First-principles data

The (010) surface of Ca3Pt4Si2 [C2/m] (8.5 Å film) was studied in optB88-vdW (remark: doubtful: it includes the strain energy of another functional's geometry), where its surface formation energy equals 1.2 J/m².

The (110) face of ordered RuGe0.5Sn0.5 [P4/mmm, tetragonal] (4.4 Å film) was studied in MACE-MPA-0 (machine-learned potential), where its surface formation energy equals 1.1 J/m².

Within LDA, the (010) face of TiV2C2 [Immm, orthorhombic] (4.0 Å film) (remark: doubtful: it includes the strain energy of another functional's geometry) is found to have a surface formation energy of 2.8 J/m².

The (100) surface of Sr2Ti2AsSbOF2 [I4mm] (4.0 Å film) was studied in HSE06 (remark: doubtful: it includes the strain energy of another functional's geometry), where its surface formation energy equals 0.8 J/m².

Within HSEsol, the (100) face of Pd5Sn [C2/m, monoclinic] (4.1 Å film) (remark: doubtful: it includes the strain energy of another functional's geometry) is found to have a surface formation energy of 1.7 J/m².

The (001) face of ZrPtGe [Pnma, orthorhombic] (3.8 Å film) was studied in GGA-PBEsol, where its surface formation energy equals 2.1 J/m².

The (100) surface of Cs4RuO4 [I4/m] (12.8 Å film) was studied in HSE06 (remark: not the ground state), where its surface formation energy equals 0.3 J/m².

Within HSE12s, the (100) face of BaPd2Sb2 [P4/nmm, tetragonal] (7.1 Å film) (remark: doubtful: it includes the strain energy of another functional's geometry) is found to have a surface formation energy of 0.7 J/m².

Within HSE06, the (001) face of In3Te [Pnma, orthorhombic] (6.5 Å film) (remark: doubtful: it includes the strain energy of another functional's geometry) is found to have a surface formation energy of 0.2 J/m².

Within r2SCAN+rVV10+SOC, the (11-20) face of Mg2Pb2SnS5 [R3m, rhombohedral] (7.9 Å film) (remark: doubtful: it includes the strain energy of another functional's geometry) is found to have a surface formation energy of 0.4 J/m².

Within GGA-PBEsol, the (001) face of LaPdIn2 [Cmcm, orthorhombic] (11.2 Å film) is found to have a surface formation energy of 1.2 J/m².

Within r²SCAN, the (010) face of K4ThO4 [C2/m, monoclinic] (5.6 Å film) is found to have a surface formation energy of 0.7 J/m².

The (110) face of Ti2WCu [P4/mmm, tetragonal] (6.7 Å film) was studied in r²SCAN, where its surface formation energy equals 2.3 J/m².

The (100) face of Rb5H3Cl2 [C2/m, monoclinic] (6.2 Å film) was studied in GAM (remark: doubtful: it includes the strain energy of another functional's geometry), where its surface formation energy equals 0.3 J/m².

Within HISS, the (100) surface of SrS3 [Aea2] (16.9 Å film) (remark: doubtful: it includes the strain energy of another functional's geometry) is found to have a surface formation energy of 0.3 J/m².

The (110) face of HfPd5In4 [P4/mmm, tetragonal] (7.0 Å film) was studied in r²SCAN, where its surface formation energy equals 1.0 J/m².

Within r²SCAN, the (100) face of CaRu2GeAs [I4mm, tetragonal] (8.4 Å film) is found to have a surface formation energy of 1.7 J/m².

The (001) face of MgV4S8 [F-43m, cubic] (14.6 Å film) was studied in HSE06 (remark: doubtful: it includes the strain energy of another functional's geometry), where its surface formation energy equals 0.2 J/m².

The (110) face of RuCuAl2 [Fm-3m, cubic] (4.2 Å film) was studied in HSE06 (remark: doubtful: it includes the strain energy of another functional's geometry), where its surface formation energy equals 1.6 J/m².

Within HSE06, the (11-20) face of In2Se [P-3m1, trigonal] (8.1 Å film) (remark: doubtful: it includes the strain energy of another functional's geometry) is found to have a surface formation energy of 0.2 J/m².

Within GGA-PBEsol, the (11-20) surface of HfZr2S6 [P-3m1] (9.4 Å film) is found to have a surface formation energy of 0.1 J/m².

Within SevenNet-l3i5 (machine-learned potential), the (010) face of Rb4Au2O [C2/m, monoclinic] (10.8 Å film) is found to have a surface formation energy of 0.1 J/m².

The (100) face of LaAg4Al2 [I4/mmm, tetragonal] (10.4 Å film) was studied in HSE06 (remark: doubtful: it includes the strain energy of another functional's geometry), where its surface formation energy equals 1.0 J/m².

The (110) face of Sr3Bi2O [Cmcm, orthorhombic] (3.8 Å film) was studied in GGA-PBEsol, where its surface formation energy equals 0.6 J/m².